Calculated properties

r2SCAN+rVV10 gives Ba4AsO [Cm] an average volume per atom of 45 Å³/atom.
r2SCAN predicts that a random substitutional alloy of YxLa1−xB4 (x = 0.75) [P4/mbm] has an average volume per atom of 10 Å³/atom.